formula & symmetry & method & remark & result \\
\hline
orthorhombic Ge2 Hf1 Ru2 Sr1 & Pmn21 & DFT (PBE) & - & average volume per atom 19 Å3/atom \\
Li2LuCl5 & I4/m & DFT-LDA & doubtful & hole effective mass (harmonic mean over directions) 1.121 mₑ \\
rhombohedral Na1 Nb1 S3 & R3c & DFT (PBEsol) & - & hole effective mass (harmonic mean over directions) 0.812 mₑ \\
WO3 & Pm-3m & DFT (PBE) & without LO-TO splitting & highest phonon wavenumber at q = 0 (without LO–TO splitting) 566 cm-1 \\